Formula & Symmetry & Functional & E$_f$ [eV/atom] \\
\hline
Ca2CuO3 & Immm & PBEsol & -2.26 \\